Calculated properties

With DFT-r2SCAN, we obtain for an O atom (bonded to 1 In, 1 Ga and 2 Zn; 3.23 Å from the defect) at interstitial H (charge -1; as a hydroxyl; nearest metals Zn at 2.3 Å, In at 2.4 Å, Zn at 2.4 Å, Zn at 2.5 Å and Zn at 2.8 Å) in amorphous InGaZnO4 (a-InGaZnO4) (remark: not checked against measurements; a learned potential made the glass; it may ionize in a larger cell; metals trap two of the electrons, and in HSE06 such forms are almost never as stable as charge +1; includes a lasting rearrangement of the glass; without the cell's charged background, about 0.2 eV higher per unit of positive charge; with the core hole its sign may differ) an initial-state contribution to the O 1s binding energy shift from the average over O atoms in the defect-free film of 0.72 eV and a defect-induced initial-state shift in the O 1s binding energy of the same atom of 0.21 eV.
With DFT-r2SCAN, we obtain for substitutional hydrogen on an oxygen site, H_O, in amorphous indium gallium zinc oxide (In:Ga:Zn = 4:2:3) (q = +1, H–Ga = 1.73 Å, H–In = 1.97 Å, nearest O at 2.65 Å from H) (remark: a learned potential made the glass; this method's wavenumbers just missed their lab check) a wavenumber of the stiffest harmonic H mode of 1491 cm^-1 and a Bader charge of H of -0.50 e.
Calculations on [Ga(NH2OH)(H2O)5]³⁺(aq) + NH2OH(aq) ⇌ [Ga(NH2OH)2(H2O)4]³⁺(aq) + H2O (ligand, in any protonation state: hydroxylamine) with ωB97M-V/SMD//B3LYP-D4 with no outer waters (remark: this method missed its lab check; the method's mean absolute error on like measurements is 8.1 log units) yield a log10 K_assoc at T = 25 °C of 5.1 and a standard free energy of reaction (ΔG°_r, 25 °C) of -28.9 kJ/mol.
Calculations on the gas-phase dissociative ionization e⁻ + Cu(acac)2 → Cu(acac) + acac⁺ (rearranged) + 2 e⁻ (acac: acetylacetonato) with PBE0-D3(BJ)//ωB97X-D3(BJ) (remark: not checked against measurements) yield a thermodynamic threshold energy at 0 K of 11.54 eV.
Calculations on Ru_In in bixbyite In2O3 (Ia-3, cubic) (charge +2, spin 3/2, on the In site with 6 O at a mean 2.18 Å, about S6 symmetry, nucleus: O with 4 In at 2.10 to 2.26 Å, 4.04 Å from the atom with the most spin, mean of 6 alike) with r2SCAN on HSE06 geometries (remark: in a test radical the isotropic part was over 25% off the all-electron value) yield an isotropic ¹⁷O HFCC of -2.68 MHz and a ¹⁷O dipolar hyperfine coupling T (A∥ = a_iso + 2T) of -0.78 MHz.
Calculations on the reaction N-H* + AlMe3 → N-AlMe2* + CH4 (first ligand exchange) on AlN(10-10), with one NH2 on each top Al and one H on each top N (0.93 nm² cell) with RPBE//r2SCAN+rVV10 (remark: not checked against measurements; includes a rearrangement after desorption; other bonds change too) yield a desorption energy of the volatile product of -0.37 eV.
Calculations on gaseous TaF(NH2)⁺ (triplet, cation of: amidofluorotantalum) with ωB97X-D3(BJ) (remark: a ground state's spin is unsure) yield an energy of zero-point vibrations of 0.729 eV, a lowest harmonic frequency of 122 cm^-1 and an ω_max (harmonic) of 3580 cm^-1.
With ωB97M-V//r2SCAN+rVV10, we obtain for the reaction O-H* + Mo(NtBu)2(NMe2)2 → O-Mo(NtBu)2(NMe2)* + HNMe2 (first ligand exchange) on hydroxylated α-Al2O3(0001) with 15.3 bridging OH/nm² (surface cell area 1.37 nm²) (remark: not checked against measurements; includes a rearrangement after desorption; other bonds change too) a desorption energy of the volatile product of -0.87 eV.